Compound	Space group	Method	Result
Pt₂AgAu₄	P1	r2SCAN	ħω_p 4.69 eV; square root of the mean-square Fermi velocity 6.52 ×10⁵ m/s; resistivity–mean free path product (ρλ) 15.9 ×10⁻¹⁶ Ω m²; minimum plasma energy ħω_p 4.02 eV; largest intraband plasma frequency 5.17 eV; best-axis ρλ 13.7 ×10⁻¹⁶ Ω m²
Co₂Ni₈Ge	C2/m	r2SCAN	ħω_p 4.82 eV; square root of the mean-square Fermi velocity 3.19 ×10⁵ m/s; resistivity–mean free path product (ρλ) 9.78 ×10⁻¹⁶ Ω m²; minimum plasma energy ħω_p 4.62 eV; largest intraband plasma frequency 5.05 eV; best-axis ρλ 8.72 ×10⁻¹⁶ Ω m²
Nb₂Te	C2/m	r2SCAN	ħω_p 2.13 eV; square root of the mean-square Fermi velocity 2.62 ×10⁵ m/s; resistivity–mean free path product (ρλ) 31.4 ×10⁻¹⁶ Ω m²; minimum plasma energy ħω_p 1.88 eV; largest intraband plasma frequency 2.29 eV; best-axis ρλ 27.9 ×10⁻¹⁶ Ω m²
DyCu4In	F-43m	r2SCAN	ħω_p 1.17 eV; square root of the mean-square Fermi velocity 4.14 ×10⁵ m/s; resistivity–mean free path product (ρλ) 180 ×10⁻¹⁶ Ω m²
Ta₃Rh₄Pd	Pmma	r2SCAN	ħω_p 2.90 eV; square root of the mean-square Fermi velocity 2.65 ×10⁵ m/s; resistivity–mean free path product (ρλ) 17.3 ×10⁻¹⁶ Ω m²; minimum plasma energy ħω_p 2.43 eV; largest intraband plasma frequency 3.15 eV; best-axis ρλ 14.4 ×10⁻¹⁶ Ω m²
TaPtCu	P-6m2	r2SCAN	ħω_p 6.09 eV; square root of the mean-square Fermi velocity 6.21 ×10⁵ m/s; resistivity–mean free path product (ρλ) 8.56 ×10⁻¹⁶ Ω m²; minimum plasma energy ħω_p 5.46 eV; largest intraband plasma frequency 7.19 eV; best-axis ρλ 6.26 ×10⁻¹⁶ Ω m²
NiCu₃Zn₂	C2/m	r2SCAN	ħω_p 6.15 eV; square root of the mean-square Fermi velocity 7.84 ×10⁵ m/s; resistivity–mean free path product (ρλ) 10.8 ×10⁻¹⁶ Ω m²; minimum plasma energy ħω_p 5.06 eV; largest intraband plasma frequency 7.14 eV; best-axis ρλ 8.20 ×10⁻¹⁶ Ω m²
BaScMg₄	F4̄3m	r2SCAN	ħω_p 3.16 eV; square root of the mean-square Fermi velocity 3.96 ×10⁵ m/s; resistivity–mean free path product (ρλ) 20.5 ×10⁻¹⁶ Ω m²
Gd2CCl	R-3m	r2SCAN	ħω_p 3.06 eV; square root of the mean-square Fermi velocity 5.51 ×10⁵ m/s; resistivity–mean free path product (ρλ) 30.0 ×10⁻¹⁶ Ω m²; minimum plasma energy ħω_p 1.99 eV; largest intraband plasma frequency 3.47 eV; best-axis ρλ 24.2 ×10⁻¹⁶ Ω m²
NbFe4P2	P42/mnm	r2SCAN	ħω_p 2.76 eV; square root of the mean-square Fermi velocity 2.56 ×10⁵ m/s; resistivity–mean free path product (ρλ) 18.7 ×10⁻¹⁶ Ω m²; minimum plasma energy ħω_p 2.58 eV; largest intraband plasma frequency 3.09 eV; best-axis ρλ 13.6 ×10⁻¹⁶ Ω m²
Sc2TiNi4Ge4	Immm	r2SCAN	ħω_p 2.70 eV; square root of the mean-square Fermi velocity 2.62 ×10⁵ m/s; resistivity–mean free path product (ρλ) 19.8 ×10⁻¹⁶ Ω m²; minimum plasma energy ħω_p 2.34 eV; largest intraband plasma frequency 3.16 eV; best-axis ρλ 16.3 ×10⁻¹⁶ Ω m²
La₄YIn₅	P4/mmm	r2SCAN	ħω_p 2.96 eV; square root of the mean-square Fermi velocity 5.00 ×10⁵ m/s; resistivity–mean free path product (ρλ) 34.9 ×10⁻¹⁶ Ω m²; minimum plasma energy ħω_p 2.32 eV; largest intraband plasma frequency 3.23 eV; best-axis ρλ 29.1 ×10⁻¹⁶ Ω m²
MnIO₂	R3̄m	r2SCAN+U	ħω_p 3.65 eV; square root of the mean-square Fermi velocity 5.40 ×10⁵ m/s; resistivity–mean free path product (ρλ) 20.8 ×10⁻¹⁶ Ω m²; minimum plasma energy ħω_p 0.51 eV; largest intraband plasma frequency 4.46 eV; best-axis ρλ 13.9 ×10⁻¹⁶ Ω m²
Sr₈MgIn₂	Immm	r2SCAN	ħω_p 1.87 eV; square root of the mean-square Fermi velocity 3.43 ×10⁵ m/s; resistivity–mean free path product (ρλ) 52.4 ×10⁻¹⁶ Ω m²; minimum plasma energy ħω_p 1.73 eV; largest intraband plasma frequency 1.93 eV; best-axis ρλ 49.6 ×10⁻¹⁶ Ω m²
LaIrSi₂	Cmcm	r2SCAN	ħω_p 4.52 eV; square root of the mean-square Fermi velocity 5.72 ×10⁵ m/s; resistivity–mean free path product (ρλ) 14.8 ×10⁻¹⁶ Ω m²; minimum plasma energy ħω_p 2.27 eV; largest intraband plasma frequency 5.64 eV; best-axis ρλ 9.84 ×10⁻¹⁶ Ω m²
Ti3IrO	I4/mcm	r2SCAN	ħω_p 2.86 eV; square root of the mean-square Fermi velocity 2.85 ×10⁵ m/s; resistivity–mean free path product (ρλ) 18.9 ×10⁻¹⁶ Ω m²; minimum plasma energy ħω_p 2.44 eV; largest intraband plasma frequency 3.55 eV; best-axis ρλ 12.5 ×10⁻¹⁶ Ω m²